Computed values

We ran r²SCANh on ScCrF5 in P-1 and found that its formation energy is -3.68 eV per atom. When CaCo(TeO3)2 in P21/c is calculated with PBE+U, the formation energy is -1.75 eV per atom. We ran r²SCAN on K2CuPtO4 in Cmmm and found that its formation energy is -1.11 eV per atom. We ran r²SCAN+rVV10 on AgZnI3 in Cm and found that its formation energy is -0.49 eV per atom. When LiCrSiO4 in Imma is calculated with r²SCAN, the formation energy is -2.63 eV per atom. When KFeThO4 in P4/nmm is calculated with r²SCAN+U, the formation energy is -2.72 eV per atom. We ran r²SCAN+rVV10 on BaFe2Se3 in Amm2 and found that its formation energy is -1.08 eV per atom. We ran r²SCAN+rVV10 on ScVCrSn in F-43m and found that its formation energy is -0.34 eV per atom. When Tm3NiGe4 in P-62c is calculated with GGA-PBE, the formation energy is -0.69 eV per atom. When SrMg2Br6 in P-31m is calculated with HSE06+D3, the formation energy is -1.86 eV per atom. When K2CaHfSe4 in P2/c is calculated with r²SCAN+rVV10, the formation energy is -1.78 eV per atom. When BaDyFe4O7 in C2 is calculated with r²SCAN+U, the formation energy is -2.23 eV per atom. We ran r²SCAN on RbBiClF6 in Pm and found that its formation energy is -2.10 eV per atom. When CsCrBi2Sb in Pm is calculated with r²SCAN, the formation energy is -0.17 eV per atom. We ran r²SCAN on Ti3Mo2S2 in Imm2 and found that its formation energy is -0.89 eV per atom. We ran r²SCAN on WReCo2B2 in Pmn2_1 and found that its formation energy is -0.31 eV per atom.